FePt2Ni8 in #12 by MACE-MPA-0 (machine-learned potential) -> bulk modulus B0 215 GPa
NbFeNiGa in #119 by PBEsol -> bulk modulus B0 216 GPa
InGa2TeSSe in #8 by PET-OMat-S+D3(BJ) (machine-learned potential) -> bulk modulus B0 25 GPa
Hf3FeRh2 in P4/mmm by PET-OMat-S (machine-learned potential) -> bulk modulus B0 173 GPa
Co4Pd3 in #156 by PBEsol -> bulk modulus B0 217 GPa
TaMo3Se6Te2 in #187 by rVV10 -> bulk modulus B0 44 GPa
MgRh4Se8 in #216 by PET-MAD-S 1.6 (machine-learned potential) -> bulk modulus B0 48 GPa
In3Ga4P2As5 in Cm by PBEsol -> bulk modulus B0 66 GPa
Rb2TaCl6 in #225 by PBEsol -> bulk modulus B0 14 GPa
FrKCl2 in #166 by PBEsol+SOC -> bulk modulus B0 16 GPa
TaAu4 in I4/mmm by PBEsol -> bulk modulus B0 186 GPa
ordered HgS0.75Te0.25 in #31 by Stillinger-Weber (force field) -> bulk modulus B0 61 GPa